Simulation summary

Calculations on gaseous Zr(NMe2)2(OH) (name: bis(dimethylamido)(hydroxo)zirconium) with G0W0@ωB97X-D3(BJ)//ωB97X-D3(BJ) (remark: not checked against measurements) yield an E_B of occupied level 13 (numbered from the HOMO, degenerate levels grouped) of 15.3 eV, an E_B of occupied level 14 (numbered from the HOMO, degenerate levels grouped) of 15.3 eV, an E_B of occupied level 15 (numbered from the HOMO, degenerate levels grouped) of 15.7 eV, an E_B of occupied level 16 (numbered from the HOMO, degenerate levels grouped) of 16.2 eV, an E_B of occupied level 17 (numbered from the HOMO, degenerate levels grouped) of 19.7 eV and an E_B of occupied level 18 (numbered from the HOMO, degenerate levels grouped) of 22.7 eV.

With G0W0@ωB97X-D3(BJ)//ωB97X-D3(BJ), we obtain for gaseous CuF(dmap) (name: (1-dimethylamino-2-propoxo)fluorocopper) (remark: not checked against measurements) an E_B of occupied level 13 (numbered from the HOMO, degenerate levels grouped) of 12.8 eV, an E_B of occupied level 14 (numbered from the HOMO, degenerate levels grouped) of 13.0 eV, an E_B of occupied level 15 (numbered from the HOMO, degenerate levels grouped) of 13.0 eV, an E_B of occupied level 16 (numbered from the HOMO, degenerate levels grouped) of 13.5 eV, an E_B of occupied level 17 (numbered from the HOMO, degenerate levels grouped) of 13.6 eV and an E_B of occupied level 18 (numbered from the HOMO, degenerate levels grouped) of 13.7 eV.

With G0W0@ωB97X-D3(BJ)//ωB97X-D3(BJ), we obtain for gaseous Cr(CO)5 (name: pentacarbonylchromium) (remark: not checked against measurements) an E_B of occupied level 13 (numbered from the HOMO, degenerate levels grouped) of 19.6 eV, an E_B of occupied level 14 (numbered from the HOMO, degenerate levels grouped) of 34.2 eV and an E_B of occupied level 15 (numbered from the HOMO, degenerate levels grouped) of 34.9 eV.